First-principles data

Compound	Space group	System	Functional	Result
Ge4Se3Te	Pm	-3.6% biaxial strain in the (001) plane, other dimensions held	r²SCAN+rVV10	strain energy per atom 22.16 meV atom⁻¹; mean in-plane normal stress in the tension-positive convention -4.208 GPa
GeMg2O6Sn	#146	+2% uniaxial deformation along [11-20], cell otherwise fixed	rigid-ion Morse (force field)	strain energy per atom 4.302 meV atom⁻¹; σ (uniaxial, tension positive) 6.275 GPa
stannite-type Cu2Se4SnZn	-	ε_biax = +0.5% in the (100) plane	PET-MAD-S 1.6 (machine-learned potential)	strain energy per atom 0.235 meV atom⁻¹; mean in-plane normal stress in the tension-positive convention 0.323 GPa
Nb2MnSi6	C222	+3% biaxial strain in the (001) plane, other dimensions held	MACE-MPA-0 (machine-learned potential)	strain energy per atom 26.06 meV atom⁻¹; mean in-plane normal stress in the tension-positive convention 9.268 GPa